First-principles data

| Crystal | Symmetry | System | Functional | Result |
|---|---|---|---|---|
| TiSn2S2Se4 | P3m1 | +2% uniaxial strain along [11-20] | CHGNet 0.3.0+D3(BJ) (machine-learned potential) | energy relative to the unstrained cell 1.074 meV/atom; uniaxial stress, positive in tension 0.743 GPa |
| ordered W<sub>0.5</sub>Mo<sub>0.5</sub>S<sub>2</sub> | P-6m2 | +2.25% equibiaxial strain in (0001) | optB88-vdW | energy relative to the unstrained cell 15.11 meV/atom; mean in-plane stress, positive in tension 5.652 GPa |
| cubic perovskite caesium cadmium fluoride | Pm-3m | +3% equibiaxial strain in (111) | r2SCAN | energy relative to the unstrained cell 8.497 meV/atom; mean in-plane stress, positive in tension 2.684 GPa |
| trigonal tellurium | - | +2% biaxial strain parallel to (0001), zero out-of-plane strain | PBE+D4 | energy relative to the unstrained cell 5.131 meV/atom; mean in-plane stress, positive in tension 1.152 GPa |
| MoSSe | P-6m2 | +1% equibiaxial strain in (0001) | PBE+D3(BJ) | energy relative to the unstrained cell 2.627 meV/atom; mean in-plane stress, positive in tension 2.424 GPa |
| Ti<sub>2</sub>IrNiSi<sub>2</sub> | P2<sub>1</sub>/m | -1.5% strain applied along the [001] axis | PBE | energy relative to the unstrained cell 2.565 meV/atom; uniaxial stress, positive in tension -3.654 GPa |
| ordered In<sub>0.75</sub>Ga<sub>0.25</sub>As<sub>0.5</sub>Sb<sub>0.5</sub> | Cm | +1.2% equibiaxial strain in (010) | LDA | energy relative to the unstrained cell 2.795 meV/atom; mean in-plane stress, positive in tension 1.272 GPa |
| Be (beryllium) | P6<sub>3</sub>/mmc | +1.6% equibiaxial strain in (0001) | PET-MAD-S 1.6 (machine-learned potential) | energy relative to the unstrained cell 4.052 meV/atom; mean in-plane stress, positive in tension 4.992 GPa |
| Ti<sub>4</sub>VCN<sub>4</sub> | R3m | +0.75% equibiaxial strain in (0001) | GFN1-xTB (tight binding) | energy relative to the unstrained cell 1.695 meV/atom; mean in-plane stress, positive in tension 3.377 GPa |
| CaCl2 | Fm-3m | +3.38% shear strain between [110] and [001] | PW91 | energy relative to the unstrained cell 0.488 meV/atom; shear stress 0.178 GPa |
| wurtzite gallium(III) nitride | - | +2.4% equibiaxial strain in (0001) | SevenNet-0 (machine-learned potential) | energy relative to the unstrained cell 15.33 meV/atom; mean in-plane stress, positive in tension 8.362 GPa |
| Zr6Au2Cu | C2/m | +2.4% shear strain between [010] and [100] | SevenNet-0 (machine-learned potential) | energy relative to the unstrained cell 0.816 meV/atom; shear stress 0.517 GPa |